Simulation summary

amorphous SiO<sub>2</sub> with 4.1 F atoms/nm², C atom (in C4H8O; bonded to 2 H and 2 C; one of 2 alike) of reacted butanal (inserted into a surface Si-O bond), adsorbed at an areal density of 0.69/nm² by HSE06 ΔSCF on r2SCAN+rVV10 geometries (remark: its lab check passed, but had no case like this; one small patch, and a learned potential made the glass; the surface is metastable, as it has a lower form; other products may be lower) → C 1s core-electron binding energy (CEBE) from the adsorbate-free substrate's vacuum level on a scale anchored to one measured line 290.39 eV
amorphous InGaZnO<sub>4</sub> with a low mass density of 5.24 g cm⁻³, Ga atom (bonded to 4 O; 1.92 Å from the defect) at an O vacancy (charge +2; the missing O was bonded to 1 In, 2 Ga and 1 Zn; nearest metals Ga at 1.9 Å, Ga at 2.0 Å, Zn at 2.1 Å, In at 2.5 Å and Zn at 3.7 Å) by LAK on r2SCAN geometries (remark: such values missed their lab check; a learned potential made the glass; includes a lasting rearrangement of the glass) → ⁷¹Ga quadrupolar coupling constant C_Q 11.8 MHz